Computed values

We ran HSE06 on N substituting for O in Ba2ZnMoO6 (Fm-3m) (1 in 24) and found that its calculated maximum gap around the Fermi energy is 2.003 eV, its calculated gap between the highest occupied and lowest unoccupied levels is 0.770 eV and its maximum local spin moment is 0.504 μ_B.
We ran HSE06@PBE on SnSiO4 (Cmmm) (under +1.5% of biaxial strain in the (001) plane ({001} on the underlying tetragonal axes)) and found that its calculated maximum gap around the Fermi energy is 3.785 eV and its calculated gap between the highest occupied and lowest unoccupied levels is 3.785 eV.
We ran HSE06 on MoSeTe (P63mc) and found that its calculated maximum gap around the Fermi energy is 1.114 eV and its calculated gap between the highest occupied and lowest unoccupied levels is 1.114 eV.
We ran HSE06 on the v_Al^{0} defect in AlN3ScY (P3m1) (24-atom cell) and found that its calculated maximum gap around the Fermi energy is 0.703 eV, its calculated gap between the highest occupied and lowest unoccupied levels is 0.000 eV, its total spin magnetic moment of the cell is 2.999 μ_B and its maximum local spin moment is 0.376 μ_B.
When a neutral In interstitial in In2Al3Sb5 (Cm) (30-atom cell) is calculated with PBE+D3(BJ), the calculated maximum gap around the Fermi energy is 0.335 eV and the calculated gap between the highest occupied and lowest unoccupied levels is 0.000 eV.
We ran HSE06@PBE on Al3BiO6 (R3) and found that its calculated maximum gap around the Fermi energy is 3.825 eV and its calculated gap between the highest occupied and lowest unoccupied levels is 3.825 eV.
When rock-salt lead telluride is calculated with PBE, the calculated maximum gap around the Fermi energy is 0.763 eV and the calculated gap between the highest occupied and lowest unoccupied levels is 0.763 eV. As measured, it has a band gap of 0.3 eV (approximate).
We ran vdW-DF-C09 on Ge2Sc2Te5 (P-3m1) and found that its calculated maximum gap around the Fermi energy is 0.707 eV and its calculated gap between the highest occupied and lowest unoccupied levels is 0.707 eV.